Simulation summary

With DFT (PBEsol), we obtain for CuGaSSe (Cc) (at 8 GPa) a volume change of -8.016 %.

Calculations on orthorhombic WTiO₄ (Cmmm, no. 65) (+1% [001] uniaxial strain) with DFT (PBE) yield a DOS near EF (about ±0.2 eV) of 0.640 states/eV per atom and a tension-positive uniaxial stress of 2.471 GPa.

With DFT (PBEsol), we obtain for cubic ordered Mg₀.₅Cd₀.₅ (Fd3̄m, no. 227) (constrained to the LiCd lattice) a DOS near EF (about ±0.2 eV) of 0.326 states/eV per atom and a ⟨vF⟩ of 10.73 10⁵ m/s.

With DFT-LDA, we obtain for a sheet of InGaSe2 a lowest q = 0 optical phonon frequency ν_opt (minus sign if imaginary) of 44.31 cm⁻¹.